First-principles data

Compound; Symmetry; Functional; Remark; Result
LaIrGa3; I4mm; r2SCAN; -; average DOS within approximately ±0.2 eV of the Fermi level 0.553 states/eV per atom
Ba2Sb2O7; Imma; PBEsol; without LO-TO splitting; highest-frequency Γ mode without LO–TO splitting 706 cm-1